- Ag2BaSrSb2 (P-4m2), on the lattice of Na2BaSrSb2: r²SCAN mean distance to the nearest neighbour 3.350 Å, mean distance from the Ag site to its 4 nearest neighbours 3.370 Å
- BaSrPd2As2 (P-3m1): LDA density of states within about 0.2 eV of the Fermi level 0.746 states/eV per atom
- CaOs2Al3 (P4/mmm): SevenNet-0 (machine-learned potential) shear modulus (Hill average) 33.54 GPa, Young's modulus (Hill average) 92.71 GPa, elastic constant C11 162.0 GPa, elastic constant C12 128.4 GPa, elastic constant C13 105.9 GPa, elastic constant C33 175.6 GPa
- La2Ni2AsP (P-6m2): PBEsol calculated band gap 0.00 eV
- SnSeTe (P-3m1), +3% biaxial strain in the (0001) plane: HISS calculated band gap 0.00 eV
- BeZn3Te4 (P-43m): PET-OMAD-S+D3(BJ) (machine-learned potential) mean lattice thermal conductivity at 300 K 17.30 W/(m K), mean lattice thermal conductivity at 300 K with a single isotope of each element 18.13 W/(m K)
- Sc2PbSnO6 (R3): r²SCAN lowest optical phonon at the zone centre (negative if imaginary) 83.07 cm⁻¹
- Al4BAs5 (R3m): optB86b-vdW (remark: doubtful: it includes the strain energy of another functional's geometry) formation energy -0.26 eV per atom
- CrNi2Ag (P4/mmm): PBEsol lowest optical phonon at the zone centre (negative if imaginary) 105.6 cm⁻¹
- ordered GaSb0.5As0.5 (Cm): r²SCAN highest zone-centre vibration of the computed cell 258.8 cm⁻¹, energy of mixing from GaSb and GaAs in the R-3m structure 9.594 meV/atom
- Mo3Si4Ge2 (C2): r²SCAN formation energy -0.28 eV per atom
- Si4Ge3C (P-43m): HSE06 energy of mixing from SiC and SiGe in the F-43m structure 291.8 meV/atom
- In2Al3P4Sb (R3m): PET-OMat-S (machine-learned potential) (remark: without LO-TO splitting) highest zone-center phonon 425 cm⁻¹
- V2Sn (I4/mmm), +2% biaxial strain in the (100) plane: PET-OMat-S (machine-learned potential) volume 16.3 Å³ per atom
- BaAg2SiSTe3 (Cm): PBEsol (remark: without LO-TO splitting) highest zone-center phonon 493 cm⁻¹
- Sc3Ga2N5 (C2/m): evGW0@r²SCAN calculated band gap 2.27 eV